Calculated properties

Crystal  Space group  System  Method  Remark  Result
Na₅Co₂S₄Br  I4mm, No. 107  -  r²SCAN  -  magnetic moment 0.00 μB/atom
ScCr4C4  I4/m  on the lattice of YCr4C4  PBEsol  -  density of states within about 0.2 eV of the Fermi level 0.855 states/eV per atom
Mn₅Ga  Cmmm, No. 65  -  PBEsol+DMFT  -  largest lasting moment of a d shell in the paramagnet 2.770 μB; largest instantaneous moment of a d shell 3.118 μB
CrMn₂Pt  Fm3̄m, No. 225  at the lattice parameters of CrMn₂Co  PET-OMat-S (machine-learned potential)  -  elastic constant C11 268.5 GPa; elastic constant C12 403.4 GPa; elastic constant C44 126.9 GPa
Zr₂SnSe₆  P3̄1m, No. 162  -  PET-OMat-S+D3(BJ) (machine-learned potential)  -  volume 25.0 Å³/atom
VRhCoNi  Pmmm  -  PBEsol  -  density 9.746 g/cm³; mean distance to the nearest neighbour 2.526 Å; lattice constant a 3.522 Å; lattice constant b 3.623 Å; lattice constant c 3.625 Å; mean distance from the Ni site to its 12 nearest neighbours 2.539 Å
CdInSbTe  R3m, No. 160  -  PBEsol  doubtful: the gap is so narrow that the bands may be crossed or inverted  calculated smallest direct gap 0.071 eV
V₃NbCo₂  P4/mmm, No. 123  -  r²SCAN  doubtful  lowest optical phonon at the zone centre (negative if imaginary) 124.7 cm⁻¹